Within HSE06, Pd$_2$AuBi intermetallic [Fm$\bar{3}$m, No. 225] is found to have a theoretical energy gap including spin-orbit interaction of 0.00 eV.
Mg3IrAg [Cmcm] was studied in r²SCAN, where its theoretical energy gap including spin-orbit interaction equals 0.00 eV.
Within HSE06, Rb3NaMg2Pb2 [Pm] is found to have a theoretical energy gap including spin-orbit interaction of 0.00 eV.
Within r²SCAN, MoNi4Pt3 [Immm] is found to have a theoretical energy gap including spin-orbit interaction of 0.00 eV.